When InScYN3 (#44) is calculated with PET-MAD-S 1.6 (machine-learned potential), the Hill shear modulus is 107.2 GPa, the E_VRH is 268.8 GPa, the isotropic Poisson ratio (VRH) is 0.254, the polycrystalline longitudinal elastic wave velocity v_l is 7.216 km s⁻¹, the polycrystalline transverse sound velocity is 4.145 km s⁻¹ and the elastic Debye temperature θ_D is 584.5 K.

When paratellurite (tellurium dioxide) is calculated with HSE06, the calculated bandgap energy is 4.04 eV. Measurements on it find an optical gap of 3.75 eV (α).

When the (11-20) surface of NiAs-type PtSb (10.6 Å thin film) is calculated with PBE, the average nearest-neighbour interatomic distance is 2.702 Å, the z_max − z_min of the slab's atomic positions is 8.483 Å and the smallest interatomic separation is 2.634 Å.

We ran PBEsol on Ni4Co (#12) and found that its V/N is 10.4 Å^3/atom.

When a two-dimensional (2D) nanosheet of VHfSe4 (#12) (2-layer) is calculated with PBE+D3(BJ), the work function Φ is 5.36 eV.

When substitutional Pb on the Sn site in SnRuSr2O6 (#87) (1-in-4 replacement) is calculated with PBEsol, the length of lattice vector a is 5.601 Å, the length of lattice vector c is 8.209 Å, the mean dopant–neighbour distance over the 6 closest atoms is 2.212 Å and the relative variation of the volume per atom is 2.043 %.

We ran PBE on a neutral Mn-on-Ti antisite in pyrophanite (MnTiO3) (R-3) (40-atom cell, from the pure elements) and found that its E_form is 4.09 eV.

When Si2AsP (Cm) is calculated with PBE+D3(BJ), the V/N is 20.7 Å^3/atom.

When a two-dimensional (2D) nanosheet of arsenic (As) (#64) (2-layer) is calculated with PBE+D3(BJ) (remark: doubtful: the gap is so narrow that the bands may be crossed or inverted), the calculated minimum direct band gap is 0.242 eV. In the lab, bulk As (black arsenic, Cmce) shows a band gap of 0.3 eV (direct, bulk).

We ran PET-OMat-S (machine-learned potential) on cubic SrSnO3 (Pm-3m) and found that its Hill shear modulus is 86.65 GPa, its E_VRH is 216.0 GPa, its C11 is 273.9 GPa, its C12 is 76.17 GPa, its C44 is 79.33 GPa and its isotropic Poisson ratio (VRH) is 0.247.

When a neutral Si vacancy defect in α-cristobalite silica (24-site supercell) is calculated with r2SCAN, the net spin magnetization integrated over the cell is 4 Bohr magnetons.

When the (110) surface of Li2AgPd (Fm-3m) (6.3 Å film) is calculated with LDA, the work function Φ is 4.04 eV.

We ran PBEsol on the (110) surface of TiTaC2 (#123) (4.4 Å thin film) and found that its work function Φ is 3.66 eV.

We ran MACE-MPA-0 (machine-learned potential) on the (11-20) surface of AgAuCd2Sb2 (R3m) (7.1 Å film) and found that its E_surf is 0.46 J/m2.

When the (010) surface of beta-gold monoselenide (5.6 Å thin film) is calculated with PBE, the D(E) averaged from about 0.2 eV below to about 0.2 eV above E_F is 0.445 states/eV per atom.

We ran rev-vdW-DF2 on ScGe2SbS5 (#156) and found that its V/N is 21.4 Å^3/atom.

We ran PBEsol on Ni3Ru2Si10 (#71) and found that its E_form is -0.46 eV per atom.

We ran B3LYP+D3(BJ)-ATM on substitutional C on the N site in zirconium(IV) nitride (Zr3N4) (#141) (1-in-16 replacement) and found that its calculated largest energy gap near the Fermi level is 0.764 eV and its calculated energy gap between occupied and unoccupied states is 0.000 eV. Experiment gives undoped Zr3N4 (cubic Th3P4 type, I-43d) a band gap of 1.6 eV (direct; spectroscopy combined with theory, soft X-ray spectroscopy).

We ran LDA on WC-type niobium nitride and found that its length of lattice vector a is 2.919 Å and its length of lattice vector c is 2.840 Å. When NbN (P-6m2) is measured, a = 2.95 Å (WC type, Nb-rich limit of homogeneity range).

We ran LDA on Zr5C2N3 (#166) and found that its D(E) averaged from about 0.4 eV below to about 0.4 eV above E_F is 0.271 states/eV per atom.

We ran PW91 on the (110) surface of double perovskite MoCaBa2O6 (11.8 Å thin film) and found that its VBM depth below vacuum is 4.69 eV.

We ran PBEsol on the (010) surface of FeCo (#65) (8.0 Å thin film) and found that its D(E) averaged from about 0.2 eV below to about 0.2 eV above E_F is 0.992 states/eV per atom, its electron spin polarization in an energy window around E_F is -67.06 % and its largest local magnetic moment (spin contribution) is 2.797 Bohr magnetons.

We ran PBEsol on the (100) surface of ordered Si1.5Ge0.5C (#44) (7.8 Å thin film) and found that its electron affinity is 5.00 eV.

We ran PBEsol on In4P2AsSb (#6) and found that its V/N is 28.3 Å^3/atom.